Sr3CuMgP2F3 in P-3m1
functional: HSE06
theoretical E_g^dir: 1.75 eV

intermetallic La₄Ni₃Ir in P3̄m1
functional: r2SCAN
ρ_calc: 7.20 g/cm^3
decomposition energy (negative if stable): 22 meV atom⁻¹
cohesive energy of the solid: 5.00 eV per atom
total DOS at the Fermi energy: 0.85 per eV per atom

TcSn₁₅Ge₃₁Si₁₆O in P1
functional: HSEsol
remark: the magnetic order is undecided
magnetic moment per atom: 0.05 Bohr magnetons per atom

potassium molybdenum oxide (K₃Mo₄O₁₂) in C2/m
functional: r2SCAN+U
V/N: 18.1 A^3/atom

RaPb2TeSe2 in P-3m1
functional: r2SCAN+rVV10
shear modulus: 24 GPa
Young's modulus (Y): 60 GPa

intermetallic Nb₆Hg₂Zn in I4/mmm
functional: r2SCAN+rVV10
magnetic moment per atom: 0.00 Bohr magnetons per atom

intermetallic CoIn₃ (100) in P4₂/mnm, treated as non-magnetic
functional: r2SCAN+rVV10
specific surface energy: 1.16 J m-2

ScAsTe in P213
functional: r2SCAN
ρ_calc: 5.15 g/cm^3
decomposition energy (negative if stable): 192 meV atom⁻¹
cohesive energy of the solid: 4.01 eV per atom

bismuth zirconium nitride (Bi₂Zr₆N₅) in R3̄m, (0001) face
functional: r2SCAN+rVV10
WF: 3.99 eV

calcium neodymium scandium oxide (CaNdScO₄) in Pnma
functional: HSE06
remark: 4f levels left out
theoretical band gap E_g: 4.75 eV

monoclinic Cu₆Sn₅ (510)
functional: RPBE
specific surface energy: 0.63 J m-2

SrCaNi2B2N2 in Pmma
functional: r2SCAN+rVV10
ρ_calc: 4.97 g/cm^3
decomposition energy (negative if stable): 29 meV atom⁻¹
cohesive energy of the solid: 5.44 eV per atom
total DOS at the Fermi energy: 0.12 per eV per atom

Sc8ZrN9 in I4/mmm
functional: r2SCAN
magnetic moment per atom: 0.00 Bohr magnetons per atom

copper hafnium iodide (Cu₂HfI₆) in P2₁/c
functional: r2SCAN+rVV10
incompressibility: 14 GPa

intermetallic Y₂Au in Pnma
functional: r2SCAN
formation energy: -0.71 eV per atom

barium palladium silicide (BaPdSi) in P6̄m2
functional: r2SCAN+rVV10
formation energy: -0.63 eV per atom

Ta₆Nb₂C₅As₄ in P2/m, treated as non-magnetic
functional: r2SCAN
V/N: 14.4 A^3/atom

NaYTiNbO₆F in P4₁22
functional: HSE06
theoretical band gap E_g: 4.54 eV

NiPt2Si6 in Immm
functional: r2SCAN
magnetic moment per atom: 0.00 Bohr magnetons per atom

MgNiGa2 in Cmcm
functional: r2SCAN
ρ_calc: 6.06 g/cm^3
decomposition energy (negative if stable): -2 meV atom⁻¹
cohesive energy of the solid: 3.35 eV per atom
total DOS at the Fermi energy: 0.33 per eV per atom

intermetallic Sm₃Ru₂In in Cmcm
functional: rev-vdW-DF2
formation energy: -0.24 eV per atom

Ti₂TaSiB₂ in Cmcm
functional: r2SCAN
V/N: 12.1 A^3/atom

La6AuTe5 in P-3m1, (01-14) surface
functional: RPBE
H adsorption energy (RPBE): -0.31 eV

calcium tin oxide (CaSn₃O₇) in Cc
functional: HSEsol
theoretical band gap E_g: 2.83 eV